With r2SCAN+SOC, we obtain for HfTi4N5 (R-3m) an electronic density of states near the Fermi level (within about 0.4 eV) of 0.399 states/eV per atom.
With rSCAN, we obtain for a neutral H interstitial in C15 ZrV2 (Fd-3m) (24-atom cell) (remark: doubtful) an electronic density of states near the Fermi level (within about 0.4 eV) of 1.612 states/eV per atom.
Calculations on a neutral native Ti interstitial (Ti_i) in monoclinic PtTi3Si4 (Pm, No. 6) (supercell size: 32 atoms) with r²SCAN yield an electronic density of states near the Fermi level (within about 0.4 eV) of 0.492 states/eV per atom.
Calculations on a neutral Sc-on-Ru antisite (Sc_Ru) in rhombohedral RuSc (R-3m, No. 166) (biaxial ε_∥ = +2% on (111), 32 atoms/cell) with revPBE yield an electronic density of states near the Fermi level (within about 0.4 eV) of 0.671 states/eV per atom.
Calculations on orthorhombic Ti2N (Fddd, No. 70) with SCAN yield an electronic density of states near the Fermi level (within about 0.4 eV) of 0.441 states/eV per atom.
Calculations on Sb substituting for Ge (site 2 of 5) in SnGe4 (I-4m2) (6.25% Sb) with GGA-PBE yield an electronic density of states near the Fermi level (within about 0.4 eV) of 0.170 states/eV per atom.
Calculations on a neutral Ba vacancy defect (Vac_Ba) (14-fold site) in tetragonal BiGaSr3Ba3O2 (P-4m2, No. 115) (supercell size: 30 atoms) with GGA-PBE yield an electronic density of states near the Fermi level (within about 0.4 eV) of 0.327 states/eV per atom.
With r²SCAN, we obtain for C substituting for N in Ca2N (R-3m) (25% C) an electronic density of states near the Fermi level (within about 0.4 eV) of 0.368 states/eV per atom.
Calculations on an As atom occupying a Sb lattice site (As_Sb) in aurostibite (AuSb2) (sublattice concentration 1/16) with r²SCAN yield an electronic density of states near the Fermi level (within about 0.4 eV) of 0.400 states/eV per atom.
With r²SCAN, we obtain for an As atom occupying a C lattice site (As_C) in rhombohedral ZnSiCS (R3m, No. 160) (sublattice concentration 1/7) (remark: doubtful: it relaxed to a cell whose proportions differ from the given one's by over 8%) an electronic density of states near the Fermi level (within about 0.4 eV) of 0.186 states/eV per atom.
Calculations on monoclinic NbTaC (P2/m, No. 10) with GGA-PBE yield an electronic density of states near the Fermi level (within about 0.4 eV) of 0.378 states/eV per atom.
With PBE+D3(BJ), we obtain for a neutral native Se interstitial (Se_i) in trigonal ZrTi2SSe5 (P3m1, No. 156) (supercell size: 36 atoms) (remark: doubtful) an electronic density of states near the Fermi level (within about 0.4 eV) of 0.349 states/eV per atom.
Calculations on beta1-Ni3Si with LDA (remark: doubtful) yield an electronic density of states near the Fermi level (within about 0.4 eV) of 0.534 states/eV per atom.
Calculations on tetragonal ordered Sr0.5Ca2.5NbO4 (I4/mmm, No. 139) with GGA-PBE (remark: doubtful) yield an electronic density of states near the Fermi level (within about 0.4 eV) of 0.399 states/eV per atom.
With PW91, we obtain for Li (R-3m) an electronic density of states near the Fermi level (within about 0.4 eV) of 0.481 states/eV per atom.
Calculations on rhombohedral Li2Si (R-3m, No. 166) with RPBE yield an electronic density of states near the Fermi level (within about 0.4 eV) of 0.201 states/eV per atom.